Calculated properties

We ran PET-MAD-S 1.6 (machine-learned potential) on Zn₂HfO₄ (space group Fd3̄m) and found that its lowest zone-center optical phonon frequency (negative if imaginary) is 112.6 cm⁻¹, its average lattice thermal conductivity at 300 K is 8.210 W/m-K and its orientation-averaged phonon thermal conductivity at 300 K for isotopically pure material is 8.271 W/m-K.

We ran PBEsol on V₃Ru (space group Immm) and found that its density of states N(E) averaged over approximately EF ± 0.2 eV is 0.647 states/eV per atom and its Fermi velocity averaged over the Fermi surface is 4.440 10⁵ m/s.